DFT results

When a neutral arsenic vacancy defect (VAs) (site 1 of 2) in Nb8As3P5 (Cmm2) (supercell size: 32 atoms) is calculated with HSE, the electronic density of states near the Fermi level (within about 0.4 eV) is 0.253 states/eV per atom.